Crystal & Space group & Theory & Result \\
\hline
Sr(SeH)Br & C2/m & r²SCAN+rVV10 & electron effective mass m* (in-plane) 0.59 m_0; electron effective mass m$_n$* (density of states) 0.89 m_0; effective density of states at the conduction band edge at 300 K 2.1e+19 cm^-3; gap to the next-higher conduction band 0.73 eV; effective hole mass 3.6 m_0; intralayer hole effective mass 2.6 m_0 \\
NpHAt$_2$ & R3m & hybrid DFT (HSE06) & calculated E$_g$ 2.82 eV \\
C8H6O4 & P21/c & r²SCAN+rVV10 & nearest-neighbour bond length d(C–H) 1.08 angstrom; nearest-neighbour bond length d(C–O) 1.37 angstrom \\
ordered Rb$_{0.5}$K$_{1.5}$CrO$_4$ & P$\bar{3}$m1 & hybrid DFT (HSE06) & calculated E$_g$ 4.53 eV \\
Ag$_5$Au$_4$Sn & P$\bar{1}$ & DFT (r2SCAN) & Bader volume averaged over Ag sites 16.4 Å3; Bader volume averaged over Au sites 19.8 Å3; Bader volume averaged over Sn sites 18.0 Å3 \\
HgAsP & P$\bar{1}$ & r²SCAN+rVV10 & 11 component of the elastic stiffness tensor in Voigt notation 68.0 GPa; 12 component of the elastic stiffness tensor in Voigt notation 48.9 GPa; 13 component of the elastic stiffness tensor in Voigt notation 20.0 GPa; 22 component of the elastic stiffness tensor in Voigt notation 59.3 GPa; 23 component of the elastic stiffness tensor in Voigt notation 17.5 GPa; 33 component of the elastic stiffness tensor in Voigt notation 32.9 GPa \\
AcFe$_2$Cl$_8$ & P$\bar{1}$ & r²SCAN+U+rVV10 & electron effective mass m$_e$* along the a direction 19 m_0; m$_e$* (⊥ ac) 29 m_0 \\
Fr2TlScBr6 & Fm-3m & r²SCAN+rVV10 & cell volume per atom 38.1 Å3/atom \\